Task: estimate the harmonic transition-state theory on rev-vdW-DF2 result for CH3OH(ads) → CH3O(ads) + H(ads) on Ru(0001) with 1.3 nm⁻² of preadsorbed 2,3-dimethylbutadiene (1.59 nm² cell, dmbd: 2,3-dimethylbutadiene) (remark: this method missed its lab check on clean surfaces' barriers).
Answer: log10 kf(200 °C) in s⁻¹ 9.0, log10 kf(300 °C) in s⁻¹ 9.6, log10 kf(400 °C) in s⁻¹ 10.1 and log10 of the backward rate constant in site⁻¹ s⁻¹ at 300 °C and unit coverages 3.2

Q: What does r2SCAN+rVV10 give for the reaction Si-O + HBr → Si-Br + H-O of one molecule with one Si-O bond in fluorosilicate glass (SiOF) with 7 atomic percent fluorine (model composition Si36F8O68) (at one 1.59 Å bond picked as typical, with the attacked Si bonded to 1 F and 3 O, and the leaving O to 2 Si at an angle of 153° to the bond, with the molecule beside it, before it reacts) (remark: the glass is a bond-switching model)?
A: The QTAIM charge of the attacked Si center is 3.28 e, the Bader effective charge of the departing O atom is -1.64 e, the Bader charge on the Br atom of the molecule is -0.17 e and the atoms-in-molecules (AIM) net charge of the transferred hydrogen is 0.19 e.

Task: estimate the r²SCAN result for an O atom (bonded to 2 In and 2 Zn; 3.47 Å from the defect) at interstitial H (charge +1; as a hydroxyl; nearest metals Zn at 2.5 Å, Zn at 2.5 Å, Zn at 2.5 Å, In at 2.7 Å and In at 2.8 Å) in amorphous In-Zn oxide (In:Zn = 1:1) (remark: such values missed their lab check; a learned potential made the glass; includes a lasting rearrangement of the glass).
Answer: ¹⁷O quadrupolar coupling constant C_Q 1.75 MHz and quadrupolar asymmetry 0.89

Q: What does r²SCAN give for diffusion of the pair of substitutional Al and a vacancy on Hf sites in bulk monoclinic HfO2 (charge -5) (remark: this method missed its lab check; no finite-size charge correction)?
A: The migration barrier Em is 3.16 eV.

Q: What does rev-vdW-DF2 give for the reaction Cu(P(CH3)3)(acac)* + O* → Cu(P(CH3)3)* + CH3C(O)2CHC(CH3)O* on Cu(111) (acac: acetylacetonate) (remark: the saddle is only one stage's, and another may be higher; DFT didn't follow the whole path)?
A: The length of the breaking Cu-O bond in the transition state is 2.57 Å, the C–O distance in the transition state, forming bond is 1.42 Å, the ν_imag of the transition state (magnitude, slab frozen) is 41 1/cm, the net Bader charge of the adsorbate at the transition state is -1.23 e and the E_ZPE(TS) − E_ZPE(IS) is 0.00 eV.

Task: estimate the HSE06 result for Zn_Si in zincblende SiGe (an ordered alloy, net spin 1 μB at charge -1 and 0 μB at charge -2) (remark: such barriers missed their lab check, and real ones can be far lower).
Answer: classical electron capture barrier at charge -1 from the configuration coordinate diagram 0.38 eV

Q: What does r²SCAN give for Pd substituting for Si at the 90° Shockley partial in Si [Fd-3m] (Burgers vector 1/6⟨112⟩, line along ⟨110⟩, glide plane (111), core structure: glide set, with the single-period reconstruction, one defect per 15.4 Å of line) (remark: not checked against measurements)?
A: The Fermi level above the bulk VBM at which the defect in the bulk changes between charge states +1 and 0 is 0.24 eV and the Fermi level above the bulk VBM at which the defect in the bulk changes between charge states 0 and -1 is 0.66 eV.

Task: estimate the r2SCAN+rVV10 result for the etch step HCl(g) → Cl (on 1 Zr) + H (on 1 O), with the surface's Zr-F, Zr-F and Zr-F formed, and F-Zr, Zr-F and Zr-F parted (HCl splitting its H-Cl bond, starting over Zr and O) on fluorinated monoclinic ZrO2(-111), with 18.0 F per nm² (1.33 nm² cell) (remark: the saddle covers only a later part of the step; the surface is metastable, as it has a lower form; charges from the smooth valence density).
Answer: Bader charge QB (reacting O, TS) -1.31 e, Bader charge QB (reacting Zr, TS) 2.77 e, Bader charge QB (reacting Cl, TS) -0.53 e and Bader charge QB (reacting H, TS) 0.55 e

Q: What does RPBE on r2SCAN geometries give for Li migration by the vacancy mechanism in NbSi2 [P6222] (on Si's site, paired with a vacancy of Si) (remark: not checked against measurements)?
A: The Eb(solute–vacancy), with Eb > 0 for attraction is 0.05 eV.

Task: estimate the optB88-vdW on rev-vdW-DF2 geometries result for an ordered monolayer of the thiol C11H22S (R-SH → RS* + ½ H2, R = undec-10-enyl) on bare Ta(110) substrate (5.21 molecules per nm², 2 per cell) (remark: not checked against measurements).
Answer: SAM formation energy per molecule vs the unfunctionalized surface and gas-phase precursor (negative if exothermic) -3.70 eV

Task: estimate the r2SCAN+rVV10 result for the ligand transfer Cl* + Zn(C2H5)2 → C2H5* + ZnCl(C2H5), which hands C2H5 to a top Ga atom (originally bonded to 3 N and 2 Cl) on GaN(0001), with three Cl for every four top Ga atoms (1.05 nm² cell) (remark: other bonds change too; the polar slab has an unscreened field).
Answer: equilibrium length of the newly formed C-Ga bond in the optimized product structure 1.97 Å

Q: What does HSE06 on r2SCAN geometries give for an O atom (bonded to 1 In and 3 Zn; 3.24 Å from the defect) at an O vacancy holding two H (charge 0; as two H on metals; the missing O was bonded to 4 Zn; nearest metals Zn at 1.7 Å, Zn at 2.0 Å, Zn at 2.5 Å, Zn at 3.1 Å and Zn at 3.4 Å) in amorphous oxide of In and Zn in the atomic ratio 1:3 (remark: such values missed their lab check; a learned potential made the glass; includes a lasting rearrangement of the glass)?
A: The ¹⁷O quadrupolar coupling constant C_Q is -1.93 MHz.

Q: What does r²SCAN give for a Ga atom (neighbours O at 1.82, 1.82, 1.84 and 1.93 Å; nearest metal Ga at 3.27 Å; 2.44 Å from the defect) at interstitial H (charge +1; as a hydroxyl; nearest metals Ga at 2.4 Å, Ga at 2.7 Å, Ga at 2.7 Å, Ga at 3.4 Å and In at 3.5 Å) in amorphous In-Ga-Zn oxide (In:Ga:Zn = 2:3:1) (remark: such values missed their lab check; a learned potential made the glass)?
A: The ⁷¹Ga quadrupolar coupling constant C_Q is 16.3 MHz and the quadrupolar asymmetry is 0.43.

Task: estimate the r²SCAN result for an excess fluorine atom in a-Ir45Ta55 (in one cell, at the highest saddle of the easiest endless path, with nearby atoms Ta 2.06, Ta 2.07, Ta 2.10, Ta 2.43 Å away) (remark: a learned potential made the glass).
Answer: q_Bader(F) -0.85 e, rough estimate of the partial volume of fluorine 12.6 Å^3 and largest displacement magnitude among host atoms (on Ta) 0.45 Å

Task: estimate the HSE06 result for the Mg_Ga–Be_Ga center in beta-Ga2O3 [C2/m] (in its lowest form at each charge) (remark: the pair may not be bound; not checked against measurements).
Answer: hydrostatic strain-induced shift in formation energy for charge state q = -2 at ΔV/V = -1.5%, with EF at the valence band maximum -59 meV, hydrostatic strain-induced shift in formation energy for charge state q = -2 at ΔV/V = +1.5%, with EF at the valence band maximum 43 meV, change in defect formation energy at -2% biaxial strain in the (001) plane for charge state -2, with the Fermi level at the VBM -114 meV, change in defect formation energy at +2% biaxial strain in the (001) plane for charge state -2, with the Fermi level at the VBM -134 meV, strain-induced shift in formation energy for charge state q = -2 with EF at the valence band maximum, uniaxial stress along [100], ε = -1% 6 meV and strain-induced shift in formation energy for charge state q = -2 with EF at the valence band maximum, uniaxial stress along [100], ε = +1% -14 meV

Task: estimate the harmonic transition-state theory on optB88-vdW//rev-vdW-DF2 result for Si3H8(ads) → SiH3SiH2SiH2(ads) + H(ads) on Ti5Si3(0001) with mixed Si/Ti termination (remark: the same calculation in rev-vdW-DF2 missed its lab check on barriers; the program warned about an electronic state; an adsorbate has partly split; it probably has a faster way to split).
Answer: log10 of the backward rate constant in site⁻¹ s⁻¹ at 300 °C and unit coverages -3.4